First-principles data

crystal	case	method	remark	log10 of the rate constant of desorption of the gaseous product in s⁻¹ (250 °C)	log10 of the reaction probability per collision (250 °C)
amorphous HfO2 with 6.7 OH per nm²	reaction O-H* + InMe3 → O-InMe2* + CH4 (InMe3 = trimethylindium) at a full inhibitor layer of aniline (bound by aniline + OH* → C6H6N* + H2O; 4.2 per nm²), less one molecule per cell,, 1.19 nm² cell, gas at 10 Pa	transition-state theory on r2SCAN+rVV10	not checked against measurements; one patch of a glass that a learned potential made; with estimated vibrations	12.1	-2.6